DFT results

K₂MnCl₅ (Pnma) | r2SCAN+U | maximum local magnetic moment: 3.79 μ_B | net magnetization: 0.00 T | energy by which FM order is favored over the best competing order: -12 meV per magnetic atom
Fe₂TeO₆ (iron tellurate) (P2₁) | r2SCAN+rVV10 | maximum local magnetic moment: 3.76 μ_B | net magnetization: 0.00 T | energy by which FM order is favored over the best competing order: -219.2 meV per magnetic atom [experiment: Fe2TeO6 (P42/mnm): ordered moment 4.19 μB (for Fe, 4.2 K)]
Ni₉O₈F₂ (C2/m) | r2SCAN+U | maximum local magnetic moment: 1.67 μ_B | net magnetization: 0.13 T
FeCoSi (Imm2) | DFT-r2SCAN | maximum local magnetic moment: 2.94 μ_B | net magnetization: 1.09 T | magnitude of the spin polarisation P at the Fermi energy: 83 % | energy by which FM order is favored over the best competing order: 63 meV per magnetic atom